| compound | space group | system | functional | remark | result |
|---|---|---|---|---|---|
| V3CN2 | P-3m1, trigonal | neutral carbon vacancy defect (Va_C), supercell of 24 atoms | LDA | - | DOS near E_F (about ±0.4 eV) 0.738 states/eV per atom |
| TiO | Pm-3m | F substituting for O, 1 in 12 | PBE | - | DOS near E_F (about ±0.4 eV) 0.592 states/eV per atom |
| W3GeSi5 | Fmm2, orthorhombic | - | PBEsol | - | DOS near E_F (about ±0.4 eV) 0.149 states/eV per atom |
| GaAl3N3P | P3m1 | - | r2SCAN | - | DOS near E_F (about ±0.4 eV) 0.053 states/eV per atom |
| Nb2W2Mo | Cm, monoclinic | zirconium-on-niobium substitution (ZrNb) (8-fold site), 10% Zr doping | PBEsol | - | DOS near E_F (about ±0.4 eV) 0.568 states/eV per atom |
| FePtPd2Ni4 | Pmm2, orthorhombic | neutral nickel vacancy defect (VNi) (site 4 of 4), 32-atom simulation cell, -0.5% equibiaxial strain parallel to (010), a {100} plane of the underlying tetragonal lattice | PBEsol | - | DOS near E_F (about ±0.4 eV) 1.111 states/eV per atom; DOS spin polarization near E_F -41.81 %; net spin magnetic moment per cell 24.2 μ_B; highest spin moment of any atom 2.962 μ_B |
| BaMg2Zn2Si3 | P-4m2, tetragonal | lanthanum-on-barium substitution (LaBa), substituted fraction x = 1/4 | PBEsol | - | DOS near E_F (about ±0.4 eV) 0.190 states/eV per atom |
| NiAl5 | C2/m, monoclinic | germanium-on-aluminum substitution (GeAl) (site 1 of 3), +4.5% (001) biaxial strain ({111} of the parent cubic lattice), 3.33% Ge-doped | PBEsol | - | DOS near E_F (about ±0.4 eV) 0.400 states/eV per atom |
| hexagonal close-packed Mg | - | - | r2SCAN | - | DOS near E_F (about ±0.4 eV) 0.353 states/eV per atom |
| Pt5HgP | P4/mmm, tetragonal | - | r²SCAN+SOC | - | DOS near E_F (about ±0.4 eV) 0.447 states/eV per atom |
| ScTe | P63/mmc | Cl substituting for Te (site 1 of 2), 25% Cl | r2SCAN | - | DOS near E_F (about ±0.4 eV) 0.791 states/eV per atom |
| SnPt2Se6 | P-3m1, trigonal | antimony-on-selenium substitution (SbSe) (site 2 of 3), 16.7% Sb doping | PBEsol | - | DOS near E_F (about ±0.4 eV) 0.292 states/eV per atom |
| In2CO | P3m1, trigonal | hydrogen-on-oxygen substitution (HO), substituted fraction x = 1/9 | PBE | - | DOS near E_F (about ±0.4 eV) 0.203 states/eV per atom |
| TaS2 | - | sheet | PBE | - | DOS near E_F (about ±0.4 eV) 0.436 states/eV per atom |
| rock-salt LaP | Fm-3m, cubic | strontium-on-lanthanum substitution (SrLa), substituted fraction x = 1/16 | PBEsol | doubtful | DOS near E_F (about ±0.4 eV) 0.238 states/eV per atom |
| SnMoS2Se2 | P3m1 | neutral Mo vacancy (site 2 of 2), 36-atom cell | LDA | - | DOS near E_F (about ±0.4 eV) 0.375 states/eV per atom |
| D019 Ti3Sn | P63/mmc | - | LDA | - | DOS near E_F (about ±0.4 eV) 1.198 states/eV per atom |
| NbMo3C2N2 | P3m1, trigonal | - | PBE | - | DOS near E_F (about ±0.4 eV) 0.298 states/eV per atom |
| Cr3Si-type Mo3Al | - | silver-on-aluminum substitution (AgAl), substituted fraction x = 1/8 | MS2 | - | DOS near E_F (about ±0.4 eV) 0.463 states/eV per atom |
| TaWTe4 | P-6m2, hexagonal | bromine-on-tellurium substitution (BrTe) (next to 3 W), 25% Br doping, -3% biaxial strain in the (0001) plane | LDA | doubtful | DOS near E_F (about ±0.4 eV) 0.873 states/eV per atom |
| Ge5Si2C | P3m1 | neutral Ge vacancy (site 3 of 5), 32-atom cell | LAK | - | DOS near E_F (about ±0.4 eV) 0.154 states/eV per atom |
| MoSi3C4 | P3m1, trigonal | neutral silicon on the molybdenum site (SiMo), supercell of 32 atoms | r2SCAN | doubtful: the average over energy may be far from the value at the Fermi level itself, and can even change the other way | DOS near E_F (about ±0.4 eV) 0.204 states/eV per atom |
| 1T-TiS2 | P-3m1 | - | LDA | doubtful | DOS near E_F (about ±0.4 eV) 0.221 states/eV per atom |
| Hf2CN | P-3m1, trigonal | neutral carbon on the nitrogen site (CN), supercell of 36 atoms | RPBE | - | DOS near E_F (about ±0.4 eV) 0.295 states/eV per atom |
| tetragonal SnO | - | biaxially strained by +0.5% in the (001) plane | LDA | - | DOS near E_F (about ±0.4 eV) 0.036 states/eV per atom |
| CaMg14Mn | Amm2 | - | PBEsol | - | DOS near E_F (about ±0.4 eV) 0.522 states/eV per atom; DOS spin polarization near E_F -17.22 %; highest spin moment of any atom 3.715 μ_B |
| CSi3 | P3m1, trigonal | - | PBE | - | DOS near E_F (about ±0.4 eV) 0.153 states/eV per atom |
| Zr10Sn7 | P-31m, trigonal | lead-on-tin substitution (PbSn) (6-fold site), substituted fraction x = 1/14 | PBEsol | - | DOS near E_F (about ±0.4 eV) 0.664 states/eV per atom |
| NbMoS4 | P-6m2, hexagonal | tungsten-on-niobium substitution (WNb), 1-in-4 doping, with +3% equibiaxial strain parallel to (0001) | revPBE | - | DOS near E_F (about ±0.4 eV) 0.303 states/eV per atom |
| ordered PtS0.5Se1.5 | P3m1, trigonal | neutral selenium vacancy defect (VSe) (site 1 of 3), supercell of 24 atoms | PBE+D3(BJ) | - | DOS near E_F (about ±0.4 eV) 0.307 states/eV per atom |
| AgTeSe2 | I4/mmm, tetragonal | - | r2SCAN | doubtful | DOS near E_F (about ±0.4 eV) 0.468 states/eV per atom |
| TaWS2Se2 | P3m1 | neutral Ta vacancy, 24-atom cell | r²SCAN+rVV10 | - | DOS near E_F (about ±0.4 eV) 0.245 states/eV per atom |